Within LAK on r2SCAN geometries, an In atom (bonded to 4 O; to 5 O without the defect; 3.07 Å from the defect) at an O vacancy (charge +2; the missing O was bonded to 1 In and 2 Zn; nearest metals Zn at 2.6 Å, Zn at 2.7 Å, In at 3.1 Å, Zn at 3.5 Å and Ga at 3.6 Å) in amorphous InGaZnO4 (cooled at 270 K/ps) (remark: such values missed their lab check, which had only other elements; a learned potential made the glass; includes a lasting rearrangement of the glass) is found to have a C_Q(¹¹⁵In) of -293 MHz.